Calculations on Li2Ta2SeTe3 (P3m1) with LDA yield a volume per atom of 20.3 A^3/atom.

Calculations on hcp Ru (P63/mmc) with BEEF-vdW yield an average DOS within approximately ±0.2 eV of the Fermi level of 0.880 states/eV per atom and a Fermi-surface average of vF of 6.080 10⁵ m/s.